tetragonal YNbO4 (I41/a), (001) surface, 8.2 Å film by r²SCAN+D3(BJ) => surface energy per unit area 1.20 J/m2
Ba2OHI (100) surface (C2/m), 6.1 Å film by DFT-HSE06 => surface energy per unit area 0.30 J/m2
Ni2SnAs (Pmmn), (001) surface, 13.0 Å film by DFT-r2SCAN => surface energy per unit area 1.07 J/m2
BeOsSi (100) surface (I4mm), 8.9 Å film by TPSS (remark: doubtful: it includes the strain energy of another functional's geometry) => surface energy per unit area 3.16 J/m2
CuIrS2 (R-3m), (11-20) surface, 14.3 Å film by optB86b-vdW (remark: doubtful: it includes the strain energy of another functional's geometry) => surface energy per unit area 1.19 J/m2
Zr2Pt2Ga (100) surface (C2/c), 17.7 Å film by DFT-PBEsol => surface energy per unit area 2.10 J/m2
Ca2Cu3 (10-10) surface (P-3m1), 10.6 Å film by DFT-r2SCAN => surface energy per unit area 1.08 J/m2
Nb5V (100) surface (C2/m), 14.5 Å film by DFT-PBEsol => surface energy per unit area 2.46 J/m2
CdPbAsP (010) surface (Cc), 12.9 Å film by WC (remark: doubtful: it includes the strain energy of another functional's geometry) => surface energy per unit area 0.57 J/m2
CrRu3 (100) surface (Imm2), 4.0 Å film by r²SCAN+rVV10 (remark: doubtful: it includes the strain energy of another functional's geometry) => surface energy per unit area 3.55 J/m2
Sr2Ga2Ge (010) surface (C2/m), 6.3 Å film by DFT-HSE06 (remark: doubtful: it includes the strain energy of another functional's geometry) => surface energy per unit area 0.74 J/m2
LaAgCuGe2 (100) surface (I-4m2), 6.4 Å film by DFT-r2SCAN => surface energy per unit area 1.31 J/m2